Calculated properties

PBE predicts that the (0 0 1) surface plane of CeFeNiSi in Cmcm, no. 63 (8.0 Å film) (remark: doubtful) has a net spin moment of 0.10 μ_B/atom. r2SCAN gives the (11-20) surface plane of CoFe in P-6m2, no. 187 (7.4 Å film) (remark: doubtful) a surface energy σ of 3.75 J m⁻². RPBE predicts that ZrOsP in P31m, no. 157 (remark: doubtful: the average over energy may be far from the value at the Fermi level itself, and can even change the other way) has an average DOS within approximately ±0.4 eV of the Fermi level of 0.473 states/eV per atom. PBEsol predicts that a slab cut parallel to the (311) plane of Rh (about 11 Å thick) has a theoretical band gap of 0.00 eV.